- a-Al₂O₃ with an OH site density of 7.2 sites/nm², reaction O-H* + Ru(EtCp)(NC4H4) → O-Ru(NC4H4)* + EtCpH (Ru(EtCp)(NC4H4) = (ethylcyclopentadienyl)(pyrrolyl)ruthenium), 1.11 nm² supercell: r2SCAN+rVV10 (remark: one patch of a glass that a learned potential made; the slab has a lower form) r(Ru–O) for the bond formed, product structure 1.98 Å